First-principles data

Ca2Lu2O5 (space group P4/mmm) was studied in mBJ, where its computed band gap equals 3.04 eV.

Within r2SCAN+D3(BJ), Sc2Si4O11 (space group P-1, no. 2) (at 6 GPa) is found to have an a-axis length of 5.100 Å, a b-axis length of 5.142 Å, a c of 9.385 Å, a ρ_calc of 2.866 g/cm^3, a mean nearest-neighbour distance of 1.652 Å and a shortest O–X distance (X in the first shell) of 1.605 Å.

SrAgAs (space group P63/mmc) was studied in PET-MAD-S 1.6 (machine-learned potential), where its bulk modulus B equals 52 GPa.

Ba3Sc2Bi4 (space group C2/m, no. 12) (+1.5% biaxial strain in the (100) plane, other dimensions held) was studied in HSE06 hybrid DFT, where its computed lowest direct band-gap energy E_dir equals 0.973 eV.

Within r2SCAN meta-GGA, Ni3Au3Sn2 (space group Pm) is found to have a formation energy from the elements of 0.01 eV per atom.

BaPb2Te3 (space group P-3m1, no. 164) (-1% biaxial strain in the (0001) plane) was studied in GLLB-SC, where its electron effective mass m* equals 0.22 m0.

ordered KTa0.5Nb0.5O3 (space group Cm, no. 8) was studied in r2SCAN meta-GGA, where its lowest zone-center optical phonon frequency (negative if imaginary) equals 82.93 cm^-1, its mean clamped-ion dielectric constant equals 4.893 and its n∞ (orientational average) equals 2.212. Experiment gives KTa0.5Nb0.5O3 (alloy) a refractive index of 2.275 (film, at 488 nm).

Nb2Os3Sn2 (space group R3m, no. 160) (-1% uniaxial strain along [0001]) was studied in r2SCAN meta-GGA, where its ⟨ε⊥⟩ equals 0.281 %.